Ag12Ba (No. 12), neutral Ag_i defect, 26-atom cell | DFT (PBEsol) | average DOS within approximately ±0.4 eV of the Fermi level: 0.283 states/eV per atom
BaCa (P4/nmm) | DFT (PBEsol) | volume: 48.9 A^3/atom
RuNb5 (110) (No. 123), 4.5 Å film | r²SCAN+D3(BJ) | work function φ: 4.33 eV
Cu4Ag5 (No. 157) | DFT (PBEsol) | average DOS within approximately ±0.4 eV of the Fermi level: 0.293 states/eV per atom